DFT results

Task: estimate the r2SCAN+rVV10 result for lead replacing indium in InAs.
Answer: Bader charge on Pb for defect charge state q = +1 0.63 e

Task: estimate the r2SCAN meta-GGA result for lead replacing carbon in β-SiC (remark: this charge state isn't settled).
Answer: Bader charge on Pb for defect charge state q = +3 -0.38 e and Bader charge on Pb for defect charge state q = +2 -0.78 e

Q: What does r2SCAN meta-GGA give for Pb on Si's site in β-Si3N4 in P63/m?
A: The Bader charge on Pb for defect charge state q = 0 is 1.85 e and the Bader charge on Pb for defect charge state q = -2 is 1.11 e.

Task: estimate the r2SCAN+rVV10 result for Pb on In's site in zinc-blende InP in F-43m.
Answer: Bader charge on Pb for defect charge state q = +1 0.77 e

Task: estimate the r2SCAN meta-GGA result for Pb on Hf's site in HfZrO4 in P-1 (an ordered alloy) (remark: this charge state isn't settled).
Answer: Bader charge on Pb for defect charge state q = +2 2.20 e